Computed values

Compound; Symmetry; Functional; Result
Br6 Rb2 Sn1 Zn1; R-3, #148; r²SCAN+rVV10; "magnitude of the Zn quadrupole coupling constant 0.617 MHz; highest Zn NQR frequency 0.185 MHz; electric field gradient (EFG) Vzz at tin nuclei 1.05 ×10²¹ V/m²; EFG asymmetry parameter η at the Sn site 0.00; electric field gradient (EFG) Vzz at bromine nuclei 25.3 ×10²¹ V/m²; EFG asymmetry parameter η at the Br site 0.01"
CaLaTe2; P4/mmm; r²SCAN+rVV10; "magnitude of the La quadrupole coupling constant 6.51 MHz; highest La NQR frequency 1.39 MHz"
Ca6 Cl2 H1 N3; P-3m1, #164; DFT-r2SCAN; "magnitude of the Cl quadrupole coupling constant 5.77 MHz; highest Cl NQR frequency 2.89 MHz"
H1 Na1 S1; P21/m, #11; DFT-r2SCAN; "magnitude of the H quadrupole coupling constant 0.152 MHz; highest H NQR frequency 0.114 MHz; electric field gradient (EFG) Vzz at sulfur nuclei 18.2 ×10²¹ V/m²; EFG asymmetry parameter η at the S site 0.00; magnitude of the S quadrupole coupling constant 30.6 MHz; highest S NQR frequency 15.3 MHz"
MnFe3Co4; P4/mmm; DFT-r2SCAN; "magnitude of the Co quadrupole coupling constant 7.51 MHz; highest Co NQR frequency 1.45 MHz"
Al3 Au1 Ir2 Zr3; P-62m, #189; DFT-r2SCAN; "magnitude of the Al quadrupole coupling constant 7.03 MHz; highest Al NQR frequency 1.92 MHz"
In1 Pd2 Sb1; P-6m2, #187; DFT-r2SCAN; "magnitude of the In quadrupole coupling constant 163 MHz; highest In NQR frequency 27.1 MHz; electric field gradient (EFG) Vzz at antimony nuclei 4.00 ×10²¹ V/m²; EFG asymmetry parameter η at the Sb site 0.00; magnitude of the Sb quadrupole coupling constant 52.5 MHz; highest Sb NQR frequency 15.8 MHz"
Al6 Mg2 Pt1; P-3m1, #164; DFT-r2SCAN; "magnitude of the Al quadrupole coupling constant 3.99 MHz; highest Al NQR frequency 1.13 MHz"
Ba3 C3 N3 Ru1; P63/m, #176; DFT-r2SCAN; "magnitude of the N quadrupole coupling constant 2.00 MHz; highest N NQR frequency 1.59 MHz"
La3 Ni2 Pd2 Si4; Immm, #71; DFT-r2SCAN; "magnitude of the Pd quadrupole coupling constant 41.5 MHz; highest Pd NQR frequency 12.0 MHz"
C1 N1 P2 Zr4; P-3m1, #164; DFT-r2SCAN; "magnitude of the N quadrupole coupling constant 0.039 MHz; highest N NQR frequency 0.029 MHz"
C16H8Cl2Cu2N4O2; P-1; r²SCAN+rVV10; "magnitude of the O quadrupole coupling constant 10.3 MHz; highest O NQR frequency 3.10 MHz; electric field gradient (EFG) Vzz at chlorine nuclei 7.29 ×10²¹ V/m²; EFG asymmetry parameter η at the Cl site 0.98; magnitude of the Cl quadrupole coupling constant 14.4 MHz; highest Cl NQR frequency 8.27 MHz"
V2MoSi6; C222; DFT-r2SCAN; "magnitude of the Mo quadrupole coupling constant 2.10 MHz; highest Mo NQR frequency 0.628 MHz"
B2 Co1 Ti2; Cmmm, #65; DFT-r2SCAN; "magnitude of the Co quadrupole coupling constant 36.5 MHz; highest Co NQR frequency 7.82 MHz; electric field gradient (EFG) Vzz at boron nuclei -0.13 ×10²¹ V/m²; EFG asymmetry parameter η at the B site 0.92; magnitude of the B quadrupole coupling constant 0.127 MHz; highest B NQR frequency 0.072 MHz"
Ca1 O6 Te1 Zr1; P-31c, #163; DFT-r2SCAN; "magnitude of the Zr quadrupole coupling constant 40.6 MHz; highest Zr NQR frequency 12.2 MHz; electric field gradient (EFG) Vzz at tellurium nuclei 1.55 ×10²¹ V/m²; EFG asymmetry parameter η at the Te site 0.00; electric field gradient (EFG) Vzz at oxygen nuclei 9.96 ×10²¹ V/m²; EFG asymmetry parameter η at the O site 0.21"
Al1 K3 Sb2; Ibam, #72; r²SCAN+rVV10; "magnitude of the Sb quadrupole coupling constant 223 MHz; highest Sb NQR frequency 66.1 MHz"
Ti2MnNiIr2Ga2; P-4m2; DFT-r2SCAN; "magnitude of the Mn quadrupole coupling constant 14.6 MHz; highest Mn NQR frequency 4.37 MHz; electric field gradient (EFG) Vzz at nickel nuclei -2.59 ×10²¹ V/m²; EFG asymmetry parameter η at the Ni site 0.00; magnitude of the Ni quadrupole coupling constant 10.1 MHz; highest Ni NQR frequency 5.07 MHz"
Na2Co3Cl8; R-3m; r²SCAN+U; "magnitude of the Co quadrupole coupling constant 84.1 MHz; highest Co NQR frequency 17.4 MHz"
Co1 O5 Rb6 Zn1; Cm, #8; r²SCAN+U; "magnitude of the Co quadrupole coupling constant 50.7 MHz; highest Co NQR frequency 10.4 MHz"
Ga1 Ir2 Sr2 Zn1; Ibam, #72; DFT-r2SCAN; "magnitude of the Zn quadrupole coupling constant 3.93 MHz; highest Zn NQR frequency 1.17 MHz; electric field gradient (EFG) Vzz at gallium nuclei 0.22 ×10²¹ V/m²; EFG asymmetry parameter η at the Ga site 0.38; magnitude of the Ga quadrupole coupling constant 0.924 MHz; highest Ga NQR frequency 0.473 MHz"
C9H12LiNO3; P-1, #2; r²SCAN+rVV10; "magnitude of the N quadrupole coupling constant 2.55 MHz; highest N NQR frequency 1.99 MHz"
Ca1 In1 P1; Pnma, #62; r²SCAN+rVV10; "magnitude of the In quadrupole coupling constant 191 MHz; highest In NQR frequency 30.8 MHz; electric field gradient (EFG) Vzz at phosphorus nuclei -4.95 ×10²¹ V/m²; EFG asymmetry parameter η at the P site 0.74"
Al1 Ga9 Zn2; P4/mmm, #123; DFT-r2SCAN; "magnitude of the Al quadrupole coupling constant 3.98 MHz; highest Al NQR frequency 1.19 MHz"
C2 Gd1 K1 O6; C2/c, #15; DFT-r2SCAN; "magnitude of the Gd quadrupole coupling constant 216 MHz; highest Gd NQR frequency 125 MHz; electric field gradient (EFG) Vzz at carbon nuclei 2.91 ×10²¹ V/m²; EFG asymmetry parameter η at the C site 0.24"